compound	space group	functional	remark	lowest Γ-point phonon frequency excluding acoustic modes (imaginary reported as negative) [cm-1]
InRh₅Ta₄	P4/mmm	DFT (PBEsol)	-	45.62
CdHg₄S₂Se₃	Imm2	Stillinger-Weber (force field)	-	39.98
Cl₂F₂La₂Se	R3̄m	rVV10	-	54.69
AsCa₂MgSb	Cmc2₁	DFT (PBEsol)	-	61.71
AuCu₄	I4/m	EAM (force field)	-	125.4
Hf5MoFe4	P4/mmm	DFT (PBEsol)	-	45.16
V3CrAl2C2	P3m1	SevenNet-l3i5 (machine-learned potential)	-	67.45
MgMnSc₂	P4/mmm	DFT (PBEsol)	-	134.3
I₂O₂Sr₂Zn	I4/mmm	MACE-MPA-0+D3(BJ) (machine-learned potential)	-	56.60
CrGa₃Ti₄	I4/mmm	DFT (PBEsol)	-	121.4
CuHfMgNi	F4̄3m	DFT (PBEsol)	-	113.7
CIn₂NV₄	P3̄m1	DFT (PBEsol)	-	68.96
Co₄Ga₅Rh	P4/mmm	DFT (r2SCAN)	doubtful	73.34
InO₃Ta	C2/m	DFT (r2SCAN)	-	15.13
Ba₂PtSi	R3m	DFT (PBEsol)	-	60.38
MoTa₂W	P4mm	EAM (force field)	-	111.4
GeScSm	I4/mmm	MACE-MPA-0 (machine-learned potential)	-	69.87
Co₃Nb₂Ru	P6₃/mmc	PET-OMat-S (machine-learned potential)	-	54.04
Pd₃Pt₄	Immm	EAM (force field)	-	49.02
OSc₂Sn₂Ti₂	I4/mmm	MACE-MPA-0 (machine-learned potential)	-	87.07
MgHgTe2	Pmn21	PET-MAD-S 1.6 (machine-learned potential)	-	20.20
CoPdTi₂	P4/mmm	DFT (PBEsol)	-	101.2
GaIn₂PSb₂	I4̄m2	PET-MAD-S 1.6 (machine-learned potential)	-	50.54
Ag₂Au₆Mn	C2/m	DFT (PBEsol)	-	49.08